{"formula": "amorphous InGaZnO4", "case": "O atom (bonded to 1 In, 1 Ga and 1 Zn; 2.74 Å from the defect) at an O vacancy holding one H (charge -1; as H on metal; the missing O was bonded to 2 In and 1 Zn; nearest metals In at 2.0 Å, In at 2.1 Å, Zn at 2.4 Å, Ga at 2.8 Å and Ga at 2.9 Å)", "xc": "r2SCAN", "remark": "such values missed their lab check; a learned potential made the glass; metals trap two of the electrons, and in HSE06 such forms are almost never as stable as charge +1", "¹⁷O quadrupolar coupling constant C_Q [MHz]": 3.91, "EFG asymmetry parameter η": 0.34}
{"formula": "amorphous InZnO_x (In/Zn = 2/1)", "case": "O atom (bonded to 3 In and 1 Zn; 3.46 Å from the defect) at interstitial H (charge +1; as a hydroxyl; nearest metals Zn at 2.3 Å, In at 2.6 Å, In at 2.6 Å, Zn at 2.6 Å and In at 2.9 Å)", "xc": "HSE06 on r2SCAN geometries", "remark": "such values missed their lab check; a learned potential made the glass", "¹⁷O quadrupolar coupling constant C_Q [MHz]": 1.83}
{"formula": "non-crystalline In–Ga–Zn oxide with [In]:[Ga]:[Zn] = 5:1:3", "case": "O atom (bonded to 3 In and 1 Zn at 1.96 to 2.20 Å), non-defective cell, melt-quench realization 1", "xc": "r2SCAN with semicore states", "remark": "such values missed their lab check; a learned potential made the glass", "¹⁷O quadrupolar coupling constant C_Q [MHz]": 1.28}
{"formula": "amorphous In-Ga-Zn oxide (In:Ga:Zn = 5:1:6)", "case": "O atom (bonded to 2 In and 2 Zn at 2.04 to 2.28 Å), defect-free, quenched sample 3", "xc": "r2SCAN with semicore states", "remark": "such values missed their lab check; a learned potential made the glass", "¹⁷O quadrupolar coupling constant C_Q [MHz]": -2.07}
{"formula": "non-crystalline In–Ga–Zn oxide with [In]:[Ga]:[Zn] = 1:3:2", "case": "O atom (bonded to 2 In and 1 Zn at 1.99 to 2.09 Å), non-defective cell, melt-quench realization 2", "xc": "LAK on r2SCAN geometries", "remark": "such values missed their lab check; a learned potential made the glass", "¹⁷O quadrupolar coupling constant C_Q [MHz]": 5.71}
{"formula": "amorphous InZnO_x (In/Zn = 5/1)", "case": "O atom (of a hydroxyl; neighbours Zn at 2.04 Å (which has 4 O), In at 2.20 Å (6 O), Zn at 2.25 Å (4 O); H at 0.965 Å; 0.97 Å from the defect) at interstitial H (charge +1; as a hydroxyl; nearest metals Zn at 2.6 Å, In at 2.7 Å, Zn at 2.8 Å, In at 2.9 Å and In at 3.2 Å)", "xc": "LAK on r2SCAN geometries", "remark": "such values missed their lab check; a learned potential made the glass", "¹⁷O quadrupolar coupling constant C_Q [MHz]": -6.79, "EFG asymmetry parameter η": 0.49}
{"formula": "non-crystalline In–Ga–Zn oxide with [In]:[Ga]:[Zn] = 1:1:4", "case": "O atom (bonded to 2 In and 2 Zn; 2.76 Å from the defect) at an O vacancy (charge +2; the missing O was bonded to 1 In, 1 Ga and 1 Zn; nearest metals In at 2.3 Å, Zn at 2.5 Å, Ga at 2.7 Å, In at 3.4 Å and In at 3.5 Å)", "xc": "LAK on r2SCAN geometries", "remark": "such values missed their lab check; a learned potential made the glass", "¹⁷O quadrupolar coupling constant C_Q [MHz]": 2.63}
{"formula": "amorphous In2O3", "case": "O atom (bonded to 3 In; 2.79 Å from the defect) at an O vacancy holding two H (charge +2; as one H on metal and a hydroxyl; the missing O was bonded to 4 In; nearest metals In at 2.0 Å, In at 2.3 Å, In at 2.4 Å, In at 3.0 Å and In at 3.7 Å)", "xc": "r2SCAN", "remark": "such values missed their lab check; a learned potential made the glass", "¹⁷O quadrupolar coupling constant C_Q [MHz]": 5.49, "EFG asymmetry parameter η": 0.61}
{"formula": "amorphous In-Ga-Zn oxide (In:Ga:Zn = 3:1:1)", "case": "O atom (bonded to 3 In and 1 Zn; 3.14 Å from the defect) at an O vacancy (charge 0; the missing O was bonded to 2 In and 2 Zn; nearest metals In at 1.8 Å, Zn at 2.0 Å, Zn at 2.1 Å, In at 2.4 Å and Zn at 3.2 Å)", "xc": "LAK on r2SCAN geometries", "remark": "such values missed their lab check; a learned potential made the glass", "¹⁷O quadrupolar coupling constant C_Q [MHz]": 2.83}
{"formula": "amorphous InGaO_x (In/Ga = 1/1)", "case": "O atom (bonded to 2 Ga at 1.80 to 1.83 Å), non-defective cell, melt-quench realization 4", "xc": "r2SCAN", "remark": "such values missed their lab check; a learned potential made the glass", "¹⁷O quadrupolar coupling constant C_Q [MHz]": -5.54, "EFG asymmetry parameter η": 0.74}
{"formula": "non-crystalline In–Ga–Zn oxide with [In]:[Ga]:[Zn] = 1:1:2", "case": "O atom (bonded to 1 In and 3 Zn; 3.20 Å from the defect) at interstitial H (charge -1; as a hydroxyl; nearest metals Zn at 2.3 Å, Zn at 2.3 Å, Ga at 2.5 Å, Ga at 2.8 Å and In at 3.0 Å)", "xc": "r2SCAN", "remark": "such values missed their lab check; a learned potential made the glass; metals trap two of the electrons, and in HSE06 such forms are almost never as stable as charge +1", "¹⁷O quadrupolar coupling constant C_Q [MHz]": -1.67, "EFG asymmetry parameter η": 0.81}
{"formula": "amorphous In-Ga-Zn oxide (In:Ga:Zn = 10:1:1)", "case": "O atom (bonded to 3 In; to 4 In without the defect; 2.24 Å from the defect) at an O vacancy (charge +2; the missing O was bonded to 3 In; nearest metals In at 1.9 Å, In at 2.2 Å, In at 2.6 Å, In at 3.5 Å and In at 3.7 Å)", "xc": "LAK on r2SCAN geometries", "remark": "such values missed their lab check; a learned potential made the glass; the structure isn't a minimum in HSE06; includes a lasting rearrangement of the glass; the sign means little, as η is near 1", "¹⁷O quadrupolar coupling constant C_Q [MHz]": -4.05}